First-principles data

Ir1 K1 S2 (space group R3m)
functional: optB86b-vdW
electron effective mass: 0.42 electron masses

Rb2Li2ZnCdSe4 (space group C222)
functional: HSE06
electron effective mass: 0.21 electron masses

As1 Cl1 Se1 (space group P3m1)
functional: HSE06+D3(BJ)
electron effective mass: 0.28 electron masses

NaB6C (space group Amm2)
functional: PBEsol
electron effective mass: 0.35 electron masses

Ge1 S1 Se1 (space group Pc)
functional: rev-vdW-DF2
electron effective mass: 0.53 electron masses

In1 Ni2 Sb1 Ti2 (space group I-42d)
functional: HSE06
remark: doubtful
electron effective mass: 0.50 electron masses

RbLiH2BrCl3 (space group P1)
functional: HSE06
electron effective mass: 0.46 electron masses

Ag1 Cu1 Li1 P1 S4 (space group Aem2)
functional: PBEsol
remark: doubtful
electron effective mass: 1.15 electron masses

Mg2 Nb2 O7 (space group C2/m)
functional: vdW-DF-C09
electron effective mass: 1.92 electron masses

RbSrCl2Br (space group P4/mbm)
functional: r2SCAN
electron effective mass: 0.41 electron masses

Bi3 P1 Rh4 S4 (space group R3)
functional: mBJ
electron effective mass: 0.51 electron masses

Al1 Ga1 Mg1 Se2 Te2 (space group C2)
functional: LDA
electron effective mass: 0.30 electron masses

P2 S3 (space group Pmn2_1), sheet, 1-layer
functional: rVV10
electron effective mass: 1.08 electron masses

Cu2 K1 Na1 Te2 (space group P-3m1)
functional: HISS
electron effective mass: 0.18 electron masses

Cd2STe (space group I-42d)
functional: r2SCAN
electron effective mass: 0.11 electron masses

NaLiCa2In2F12 (space group P3)
functional: PBEsol
electron effective mass: 0.57 electron masses